{"formula": "Sn3PtRh2La3", "sg": "#157", "case": "neutral Pt_{Rh}, simulation box of 27 atoms", "xc": "HSE06", "D(E) averaged from about 0.4 eV below to about 0.4 eV above EF [states/eV per atom]": 0.376}
{"formula": "MoCa2O5", "sg": "#5", "xc": "PET-OMAD-S (machine-learned potential)", "GH [GPa]": 29.73, "modulus of elasticity (Hill average) [GPa]": 79.22, "Poisson's ratio (Hill)": 0.332, "longitudinal wave speed cL in a polycrystal [km/s]": 5.740, "transverse wave speed cT in a polycrystalline solid [km/s]": 2.876, "Debye temperature from elastic wave velocities [K]": 391.3}
{"formula": "TiInNaF6", "sg": "#149", "case": "Cl_{F}, sublattice concentration 1/18", "xc": "r2SCAN", "ΔE_sub [eV]": 2.18}
{"formula": "Rh14FeMo", "sg": "#123", "case": "Ag_{Rh} (site 2 of 5), sublattice concentration 1/28", "xc": "r²SCAN+rVV10", "ΔE_sub [eV]": 0.41}
{"formula": "Mg2Si", "sg": "Fm-3m", "case": "(111) surface, 7.3 Å film", "xc": "r²SCAN+rVV10", "ionization potential [eV]": 3.50}
{"formula": "SrAsH", "sg": "#11", "case": "(110) facet, slab thickness = 9.5 Å", "xc": "BEEF-vdW", "electron affinity χ [eV]": 2.83}
{"formula": "SnV3", "sg": "#123", "xc": "r2SCAN", "unit-cell parameter a [Å]": 4.137, "lattice parameter c [Å]": 3.520}
{"formula": "AcAt3", "case": "slab cut parallel to the (0001) plane, ≈12 Å thick, At → Cl substitution at the outermost At sites", "xc": "PBEsol", "average distance from each atom to its closest neighbor [Å]": 3.219, "separation of the outermost nuclei along the surface normal [Å]": 9.456, "substituent–host nearest-neighbor distance in the film [Å]": 2.991}
{"formula": "MnMg2Cl6", "case": "2D sheet", "xc": "LDA", "ionization potential [eV]": 6.52}
{"formula": "Al2PdPt8", "sg": "#12", "xc": "TM", "remark": "doubtful: it includes the strain energy of another functional's geometry", "formation energy from the elements [eV/atom]": -0.45}
{"formula": "HfTiV2O8", "case": "(100) film, about 10 Å thick (on the ordered crystal's own axes)", "xc": "PBEsol", "D(E) averaged from about 0.2 eV below to about 0.2 eV above EF [states/eV per atom]": 0.292, "spin polarisation of the electronic states near the Fermi level [%]": 95.94, "largest on-site spin moment [μB]": 0.908}
{"formula": "WTaN", "sg": "#156", "case": "(11-20) facet, slab thickness = 7.6 Å", "xc": "PBEsol", "work function φ [eV]": 4.09}